Relaxed structures from a DFT study of Hf on Al's site in LaAlO3 (R-3c)

They can include metastable forms and reference structures, such as a clean host or a free molecule. Learned potentials proposed many of the starting structures, and made any amorphous part.

A periodic cell (Al31HfLa32O96, charge +1), relaxed in HSE06:
160
Lattice="0 0 -13.0697 0 -12.3752 4.3566 -10.7172 6.1876 4.3566" pbc="T T T"
Al -2.675 -1.549 -10.886
O -1.239 -7.132 -9.799
La -2.676 -4.645 -9.798
O -0.197 -4.642 -9.8
O -1.254 -2.15 -9.781
La -5.357 0.005 -9.798
O -2.856 0.008 -9.815
La -0.013 -0.005 -9.786
O -6.597 2.149 -9.798
Al -0.002 -3.094 -8.712
Al -2.681 1.546 -8.713
O -4.128 0.932 -7.651
La -2.674 -10.82 -7.615
O -1.455 -8.661 -7.6
O -2.493 -6.175 -7.649
La -0.012 -6.179 -7.639
O -4.111 -4.01 -7.62
O -1.425 -3.708 -7.612
O -5.194 -1.551 -7.624
La -2.675 -1.546 -7.628
O -6.798 0.624 -7.606
O -1.442 0.602 -7.621
La -10.707 3.095 -7.612
O -7.865 3.101 -7.636
La -5.362 3.08 -7.639
O -9.46 5.283 -7.622
Al -0.009 -9.278 -6.537
Al -2.68 -4.646 -6.54
Al -5.355 0.003 -6.54
Al -0.001 0 -6.534
Al -8.046 4.635 -6.532
O -5.564 -7.746 -5.451
La -2.673 -7.744 -5.456
O -3.926 -5.609 -5.488
O -8.25 -3.076 -5.49
La -5.359 -3.094 -5.542
O -9.282 -0.59 -5.455
O -3.894 -0.598 -5.495
La -8.042 1.556 -5.454
O -9.299 3.693 -5.463
O -1.244 -10.204 -5.431
O -3.92 -9.884 -5.448
O -0.152 -7.732 -5.443
O -9.292 -5.556 -5.436
O -1.258 -5.272 -5.442
O -6.613 -5.246 -5.438
O -2.865 -3.106 -5.434
O -6.593 -0.93 -5.431
O -1.226 -0.947 -5.449
O -5.521 1.544 -5.438
Al -5.349 -6.225 -4.382
Al -0.001 -6.188 -4.356
Al -8.077 -1.537 -4.382
Al -2.653 -1.519 -4.382
Al -5.359 3.094 -4.356
La -0.011 -9.28 -3.258
O -4.099 -7.162 -3.291
O -6.785 -6.8 -3.251
O -1.418 -6.829 -3.273
La -8.123 -4.704 -3.295
O -5.094 -4.726 -3.327
La -2.584 -4.681 -3.295
O -10.568 -4.641 -3.271
O -6.911 -2.509 -3.322
O -9.518 -2.153 -3.297
O -4.083 -2.045 -3.33
O -2.47 0.035 -3.295
La -5.373 0.105 -3.294
O -9.463 2.164 -3.275
O -4.099 2.19 -3.267
O -6.776 2.455 -3.272
O -10.523 4.642 -3.268
La -8.044 4.63 -3.256
O -2.493 -9.302 -3.247
O -1.441 -2.472 -3.244
O -7.861 -0.008 -3.248
Al -2.678 -7.743 -2.181
Hf -5.359 -3.094 -2.178
Al -8.04 1.556 -2.175
La -2.675 -10.817 -1.1
O -0.196 -10.83 -1.088
O -3.943 -8.643 -1.084
O -6.62 -8.377 -1.089
O -1.256 -8.352 -1.081
La -5.346 -6.292 -1.061
O -8.249 -6.222 -1.061
O -2.858 -6.179 -1.108
O -1.201 -4.035 -1.058
O -9.278 -3.716 -1.111
La -8.135 -1.506 -1.061
La -2.596 -1.483 -1.061
O -0.151 -1.546 -1.085
O -9.301 0.641 -1.082
O -3.934 0.612 -1.105
O -6.62 0.975 -1.065
La -10.708 3.092 -1.098
O -8.226 3.114 -1.108
O -6.636 -4.143 -1.026
O -3.808 -3.678 -1.034
O -5.625 -1.461 -1.029
Al 0 -9.282 0
Al -8.066 -4.669 0.027
Al -2.642 -4.65 0.026
Al -5.37 0.038 0.027
Al -0.001 0 0
Al -8.038 4.641 0.001
O -1.42 -9.88 1.107
O -5.198 -7.732 1.082
La -2.677 -7.744 1.099
O -6.825 -5.59 1.139
O -1.437 -5.598 1.099
O -4.126 -5.257 1.075
O -9.493 -5.24 1.093
O -7.853 -3.081 1.078
O -2.469 -3.111 1.134
O -9.461 -0.916 1.086
O -4.106 -0.941 1.082
O -6.793 -0.578 1.132
O -1.427 -0.632 1.08
O -10.567 1.544 1.087
La -8.046 1.557 1.1
O -5.155 1.558 1.096
O -6.799 3.696 1.092
O -9.475 4.017 1.075
La -5.36 -3.094 1.186
Al -2.673 -10.822 2.176
Al -5.364 -6.191 2.184
Al -0.001 -6.188 2.179
Al -8.039 -1.541 2.184
Al -10.71 3.091 2.182
Al -5.359 3.094 2.179
O -9.264 2.473 3.244
O -1.258 -11.471 3.266
La -5.357 -9.268 3.283
O -2.854 -9.289 3.28
La -0.012 -9.283 3.257
O -6.591 -7.119 3.296
O -9.277 -6.789 3.266
O -3.921 -6.812 3.25
La -8.044 -4.642 3.272
O -5.525 -4.636 3.268
O -9.294 -2.48 3.257
O -3.937 -2.469 3.271
O -6.608 -2.177 3.264
La -10.707 -0.009 3.284
O -8.226 -0.013 3.294
La -8.045 4.633 3.259
Al -2.68 -7.734 4.356
Al -5.359 -3.094 4.357
Al -8.039 1.546 4.358
O -4.122 -8.336 5.442
La -10.706 -6.183 5.43
La -5.362 -6.193 5.442
O -9.465 -4.037 5.425
O -6.782 -3.719 5.443
O -10.522 -1.546 5.445
La -8.043 -1.542 5.442
O -9.48 0.944 5.443
O -7.863 -6.196 5.46
Al -8.044 -4.638 6.53

A periodic cell (Al31HfLa32O96, charge +1), relaxed in DD-r2SCAN (22.6% exact exchange):
160
Lattice="0 0 -13.0462 0 -12.3347 4.3487 -10.6821 6.1673 4.3487" pbc="T T T"
Al -2.666 -1.543 -10.866
O -1.253 -7.075 -9.781
La -2.665 -4.63 -9.779
O -0.159 -4.625 -9.785
O -3.94 -2.432 -9.781
O -1.265 -2.173 -9.765
La -5.34 0.007 -9.779
O -2.813 0.007 -9.796
La -0.012 -0.005 -9.772
O -6.594 2.175 -9.78
Al -0.001 -3.084 -8.696
Al -2.671 1.541 -8.698
La -2.667 -10.784 -7.602
O -1.43 -8.607 -7.592
O -2.517 -6.159 -7.629
La -0.011 -6.16 -7.622
O -4.08 -3.972 -7.609
O -1.404 -3.728 -7.603
O -5.206 -1.548 -7.608
La -2.664 -1.54 -7.615
O -6.756 0.648 -7.598
O -1.418 0.63 -7.609
O -4.094 0.899 -7.634
La -10.672 3.082 -7.6
O -7.87 3.087 -7.616
La -5.343 3.07 -7.622
O -9.414 5.288 -7.61
Al -0.009 -9.248 -6.525
Al -2.67 -4.631 -6.528
Al -5.337 0.003 -6.528
Al 0 0 -6.523
Al -8.018 4.619 -6.52
O -3.928 -5.556 -5.472
O -8.188 -3.069 -5.477
La -5.341 -3.084 -5.53
O -3.903 -0.623 -5.477
O -1.257 -10.143 -5.424
O -3.925 -9.882 -5.437
O -5.508 -7.719 -5.444
La -2.666 -7.719 -5.445
O -0.124 -7.705 -5.435
O -9.278 -5.511 -5.427
O -6.608 -5.26 -5.43
O -1.267 -5.279 -5.431
O -2.82 -3.092 -5.431
O -6.59 -0.896 -5.425
O -1.24 -0.91 -5.439
O -9.27 -0.619 -5.444
La -8.017 1.549 -5.443
O -5.474 1.542 -5.431
O -9.282 3.712 -5.448
Al -5.332 -6.206 -4.375
Al -8.05 -1.531 -4.375
Al -2.642 -1.515 -4.375
Al 0 -6.167 -4.348
Al -5.341 3.084 -4.348
La -0.01 -9.252 -3.253
O -4.069 -7.109 -3.283
O -1.399 -6.83 -3.267
La -8.093 -4.684 -3.289
O -5.12 -4.715 -3.319
La -2.58 -4.667 -3.29
O -10.558 -4.628 -3.262
O -6.867 -2.464 -3.319
O -9.465 -2.176 -3.288
O -4.045 -2.077 -3.326
O -2.496 0.03 -3.283
La -5.352 0.099 -3.29
O -9.416 2.185 -3.268
O -4.072 2.204 -3.262
O -6.739 2.422 -3.266
O -10.524 4.625 -3.26
La -8.019 4.616 -3.251
O -2.517 -9.269 -3.243
O -6.748 -6.811 -3.25
O -1.415 -2.439 -3.245
O -7.867 -0.006 -3.245
Al -2.669 -7.718 -2.176
Hf -5.341 -3.084 -2.174
Al -8.014 1.55 -2.171
La -2.664 -10.784 -1.096
O -0.158 -10.792 -1.088
O -3.944 -8.589 -1.082
O -6.611 -8.371 -1.085
O -1.267 -8.352 -1.08
La -5.331 -6.267 -1.058
O -8.187 -6.197 -1.065
O -2.816 -6.162 -1.103
O -1.217 -3.992 -1.06
O -9.268 -3.729 -1.103
La -8.103 -1.501 -1.058
La -2.59 -1.483 -1.058
O -0.125 -1.539 -1.085
O -3.935 0.643 -1.098
O -9.284 0.662 -1.081
O -6.613 0.941 -1.064
La -10.673 3.085 -1.095
O -8.166 3.102 -1.104
O -6.638 -4.09 -1.021
O -3.816 -3.703 -1.028
O -5.562 -1.453 -1.028
Al 0 -9.251 0
Al -8.041 -4.653 0.028
Al -2.633 -4.637 0.027
Al -5.35 0.039 0.027
Al 0 0 0.001
Al -8.012 4.626 0.001
O -1.4 -9.88 1.101
O -5.209 -7.71 1.084
La -2.666 -7.717 1.096
O -6.78 -5.545 1.13
O -1.412 -5.549 1.096
O -9.443 -5.257 1.091
O -4.093 -5.271 1.077
O -7.863 -3.075 1.083
O -2.495 -3.099 1.129
O -9.416 -0.888 1.084
O -4.075 -0.908 1.082
O -1.405 -0.656 1.08
O -6.755 -0.611 1.124
O -10.558 1.538 1.087
La -8.017 1.552 1.098
O -5.175 1.551 1.096
O -6.758 3.715 1.089
O -9.425 3.975 1.076
La -5.341 -3.084 1.182
Al -2.664 -10.787 2.172
Al -5.345 -6.171 2.18
Al 0 -6.167 2.175
Al -8.013 -1.537 2.181
Al -10.674 3.081 2.177
Al -5.341 3.084 2.175
O -9.253 2.44 3.245
O -1.268 -11.455 3.263
O -2.812 -9.255 3.269
La -5.34 -9.238 3.275
La -0.011 -9.25 3.252
O -6.589 -7.067 3.287
O -9.265 -6.798 3.261
O -3.927 -6.815 3.25
La -8.019 -4.628 3.268
O -5.477 -4.62 3.261
O -9.279 -2.439 3.255
O -6.603 -2.195 3.261
La -10.672 -0.008 3.275
O -8.165 -0.009 3.282
La -8.016 4.617 3.254
Al -2.671 -7.709 4.349
Al -5.341 -3.084 4.349
Al -8.012 1.541 4.35
O -4.089 -8.342 5.433
La -10.671 -6.162 5.424
O -7.87 -6.175 5.448
La -5.343 -6.174 5.431
O -9.418 -3.995 5.417
O -6.743 -3.735 5.434
O -10.523 -1.543 5.438
La -8.018 -1.537 5.431
O -9.43 0.908 5.433
Al -8.017 -4.624 6.518

A periodic cell (Al31HfLa32O96, charge +1), relaxed in r2SCAN:
160
Lattice="0 0 -13.1111 0 -12.3986 4.3704 -10.7375 6.1993 4.3704" pbc="T T T"
Al -2.68 -1.552 -10.92
O -1.253 -7.124 -9.83
La -2.68 -4.654 -9.827
O -0.174 -4.649 -9.834
O -1.266 -2.173 -9.811
La -5.367 0.006 -9.828
O -2.84 0.009 -9.846
La -0.012 -0.005 -9.82
O -6.622 2.174 -9.829
Al -0.001 -3.1 -8.74
Al -2.685 1.549 -8.741
O -2.518 -6.19 -7.668
La -0.011 -6.192 -7.66
La -2.679 -1.548 -7.653
O -4.122 0.914 -7.673
O -7.899 3.104 -7.655
La -5.371 3.086 -7.661
La -2.68 -10.84 -7.64
O -1.444 -8.662 -7.629
O -4.106 -4.002 -7.647
O -1.416 -3.736 -7.639
O -5.222 -1.556 -7.646
O -6.798 0.641 -7.635
O -1.431 0.622 -7.647
La -10.727 3.099 -7.638
O -9.468 5.306 -7.649
Al -0.009 -9.296 -6.557
Al -2.684 -4.655 -6.56
Al -5.365 0.003 -6.56
Al 0 0 -6.555
Al -8.06 4.644 -6.553
La -5.369 -3.1 -5.555
O -3.939 -9.921 -5.463
O -5.55 -7.759 -5.471
La -2.679 -7.759 -5.472
O -0.136 -7.745 -5.462
O -3.943 -5.596 -5.501
O -9.321 -5.549 -5.454
O -6.637 -5.275 -5.455
O -1.269 -5.297 -5.458
O -8.243 -3.083 -5.506
O -2.848 -3.109 -5.456
O -6.618 -0.912 -5.451
O -1.24 -0.927 -5.466
O -9.312 -0.61 -5.47
O -3.916 -0.616 -5.505
O -5.513 1.55 -5.458
La -8.058 1.558 -5.471
O -9.326 3.721 -5.477
O -1.258 -10.205 -5.45
Al -5.36 -6.238 -4.396
Al 0 -6.199 -4.37
Al -8.091 -1.539 -4.396
Al -2.656 -1.523 -4.397
Al -5.369 3.1 -4.37
O -2.518 -9.319 -3.258
La -0.01 -9.299 -3.269
O -4.096 -7.157 -3.301
O -1.411 -6.857 -3.283
O -6.788 -6.835 -3.264
O -10.602 -4.652 -3.278
La -8.133 -4.709 -3.305
O -5.133 -4.739 -3.335
La -2.594 -4.689 -3.305
O -6.907 -2.489 -3.336
O -1.429 -2.462 -3.26
O -9.52 -2.177 -3.305
O -4.073 -2.077 -3.342
O -7.895 -0.007 -3.259
O -2.496 0.03 -3.3
La -5.38 0.098 -3.305
O -9.47 2.185 -3.286
O -4.097 2.206 -3.279
O -6.779 2.443 -3.282
O -10.565 4.649 -3.276
La -8.06 4.64 -3.267
Al -2.683 -7.758 -2.187
Hf -5.369 -3.1 -2.185
Al -8.055 1.558 -2.182
La -2.679 -10.839 -1.102
O -0.173 -10.848 -1.094
O -3.96 -8.643 -1.087
O -6.641 -8.405 -1.09
O -1.268 -8.385 -1.083
La -5.358 -6.298 -1.064
O -8.242 -6.23 -1.069
O -2.844 -6.192 -1.11
O -1.218 -4.023 -1.064
O -9.309 -3.738 -1.109
La -8.144 -1.51 -1.064
La -2.605 -1.491 -1.065
O -0.136 -1.547 -1.091
O -3.95 0.635 -1.105
O -9.327 0.657 -1.087
O -6.642 0.957 -1.068
La -10.728 3.1 -1.1
O -8.22 3.119 -1.111
O -6.666 -4.122 -1.028
O -3.831 -3.711 -1.033
O -5.605 -1.461 -1.034
Al 0 -9.299 0
Al -8.082 -4.677 0.028
Al -2.647 -4.661 0.027
Al -5.378 0.039 0.027
Al 0 0 0.001
Al -8.053 4.65 0.001
O -1.412 -9.921 1.108
La -2.68 -7.758 1.101
O -5.225 -7.749 1.089
O -6.822 -5.583 1.136
O -1.426 -5.589 1.101
O -9.498 -5.273 1.097
O -4.12 -5.288 1.082
O -7.89 -3.091 1.087
O -2.495 -3.117 1.136
O -9.469 -0.903 1.088
O -4.102 -0.924 1.086
O -1.418 -0.651 1.085
O -6.795 -0.604 1.132
O -10.603 1.546 1.093
La -8.059 1.559 1.103
O -5.188 1.559 1.102
O -6.799 3.722 1.094
O -9.481 4.005 1.081
La -5.369 -3.1 1.186
Al -2.678 -10.843 2.183
Al -5.373 -6.203 2.191
Al 0 -6.199 2.186
Al -8.055 -1.545 2.191
Al -10.73 3.097 2.188
Al -5.369 3.1 2.186
O -1.27 -11.506 3.28
La -5.368 -9.286 3.291
O -2.839 -9.304 3.286
La -0.011 -9.299 3.268
O -6.616 -7.113 3.304
O -9.307 -6.821 3.278
O -3.94 -6.841 3.266
La -8.06 -4.651 3.284
O -5.516 -4.644 3.276
O -9.322 -2.463 3.269
O -3.955 -2.454 3.281
O -6.632 -2.197 3.277
La -10.727 -0.008 3.291
O -8.22 -0.009 3.299
O -9.294 2.462 3.26
La -8.058 4.641 3.27
Al -2.685 -7.749 4.37
Al -5.369 -3.1 4.371
Al -8.053 1.549 4.372
O -9.472 -4.027 5.442
O -4.116 -8.374 5.46
La -10.726 -6.194 5.451
O -7.898 -6.208 5.477
La -5.371 -6.206 5.458
O -6.783 -3.745 5.461
O -10.564 -1.551 5.465
La -8.058 -1.546 5.458
O -9.485 0.924 5.46
Al -8.058 -4.648 6.551
